Simulation summary

formula  space group  case  experiment  method  remark  result
Be3Y2As4  P-6m2  -  -  PBEsol  -  volume 21.2 Å³/atom
tetragonal HfV2H4  I4_1/a, tetragonal  -  -  r2SCAN  -  lattice constant a 5.390 Å; lattice constant c 7.790 Å; density 8.346 g/cm³; mean distance to the nearest neighbour 1.822 Å; mean distance from Hf to its 8 nearest neighbours 2.027 Å
trigonal Sn3SeTe2(10-10) surface  P-3m1, trigonal  11.3 Å film  -  r2SCAN  -  electron affinity 4.21 eV
trigonal GaAl2P3(11-20) surface  P3m1, trigonal  7.8 Å film  -  PBE  -  electron affinity 4.26 eV
Te  -  thin film exposing the (0001) face, about 14 Å thick, with S for the outermost Te  -  PBEsol+D3(BJ)  -  density of states within about 0.2 eV of the Fermi level 0.296 states/eV per atom
tetragonal SnPbTe2  P4/nmm, tetragonal  neutral Pb vacancy (V(Pb)), 32-atom cell, from the pure elements  -  PW91  doubtful: it includes the strain energy of another functional's geometry  formation energy 1.14 eV
fcc Cu(111) surface  -  10.3 Å film  -  PBEsol+D3(BJ)  -  density of states within about 0.2 eV of the Fermi level 0.315 states/eV per atom
monoclinic ordered Sb2Se1.5Te1.5(010) surface  C2/m, monoclinic  4.1 Å film  bulk Sb2Se1.5Te1.5 (alloy): optical gap 0.09 eV (optical properties)  PBE  -  calculated band gap 1.32 eV
Ge2SiN4  R3m  In substituting for Si (6-fold site), 1 in 4  -  MACE-MPA-0 (machine-learned potential)  -  substitution energy 3.85 eV
K2RhF6  P-3m1  (10-10) surface, 9.9 Å film  -  PBEsol  -  net magnetic moment 0.11 μB/atom
perovskite MgGeO3  Pnma  (001) surface, 7.4 Å film  -  WC  doubtful: it includes the strain energy of another functional's geometry  surface energy 1.40 J/m2
trigonal ZrSeTe  P3m1, trigonal  -  -  PBE+D3(BJ)  -  volume 26.5 Å³/atom